Calculations on orthorhombic Co2MnNb2NiSb3 in Imm2 with DFT-r2SCAN yield an incompressibility of 147 GPa.
With DFT-PBEsol, we obtain for tetragonal MoSiTc2 in P4/mmm a ρ of 9.63 g/cm³, a formation energy with respect to competing phases of 123 meV per atom and a total DOS at the Fermi energy of 0.78 per eV per atom.
Calculations on monoclinic As3PSn2Zn2 in C2 with r2SCAN+rVV10 yield a LTC in the direction of easiest heat flow at 300 K from the phonon Boltzmann equation at the r2SCAN level of 19.40 W/(m K).
With r2SCAN, with independent particles, we obtain for hexagonal MoPd3Pt3 in P6_3/m a film k at 193 nm of 1.93 and a film refractive index at 193 nm of 1.05.